Calculated properties

Formula, Symmetry, Theory, Density of states within about 0.2 eV of the Fermi level [states/eV per atom], Largest spin moment on one atom [μB]
lanthanum osmium hydride (LaOsH6), R-3m, DFT (LDA), 0.404, 0.000